DFT-HSE06 predicts that Sr8Bi4H2O (I4/mmm) has a calculated band gap of 1.50 eV.
DFT-HSE06 gives Al₄Ni₁₃O₂₈Sb₂Si₂ (C2/m, #12) a calculated band gap of 3.69 eV.
DFT-HSE06 predicts that Sr2ErReO6 (Fm-3m) (remark: 4f levels left out) has a calculated band gap of 0.16 eV.
DFT-HSE06 gives C₁₀H₉BrN₄S (P1̄, #2) a calculated band gap of 3.25 eV.